Calculated properties

| crystal | method | remark | dielectric constant κ (static) |
|---|---|---|---|
| amorphous In69Zn19Ga12 oxide | r²SCAN | a learned potential made the glass | 15.7 |
| a-Si39As24Se37 | r²SCAN | a learned potential made the glass | 8.79 |